Q: What does r2SCAN give for the C54 TiSi2(001) / 4 atomic planes of hcp Ru(0001) / C54 TiSi2(001) junction (listed from the bottom up, matched at 1:3:1 surface cells, strained by up to 1.4%, close-packed rows parallel, with a the shortest axis and c the longest) (remark: an idealized interface)?
A: The net Bader charge per area of the lower TiSi2 is 5.2 e/nm², the net Bader charge per area of the Ru is -10.5 e/nm² and the net Bader charge per area of the upper TiSi2 is 5.2 e/nm².